Computed values

DD-PBE0 on HSE06 geometries run on Si (elemental silicon), Ag substitutional, charge -1, spin 1, about C3v symmetry, nucleus: Si with 4 Si at 2.35 to 2.36 Å, 6.02 Å from the atom with the most spin, mean of 3 alike (remark: the ground state is unsure) finished: Voronoi spin population of the atom = 0.020 electrons